{"formula": "Ta2PdSi2", "sg": "P4/mbm", "case": "on the lattice of Hf2PdSi2", "xc": "DFT-r2SCAN", "average nearest-neighbor distance [Å]": 2.527, "mean distance between the tantalum site and the 15 closest atoms [Å]": 3.031}
{"formula": "rhombohedral Al₂Mg₃O₆", "sg": "R3m", "xc": "vdW-DF-cx", "remark": "doubtful: it includes the strain energy of another functional's geometry", "ΔEf [eV atom⁻¹]": -2.92}